{"compound": "delafossite CuInO2", "space_group": "R-3m", "system": "+3.38% shear strain between [0001] and [11-20]", "method": "r2SCAN+rVV10", "remark": "doubtful", "harmonic average of the effective mass of holes over crystal directions [m0]": 3.074}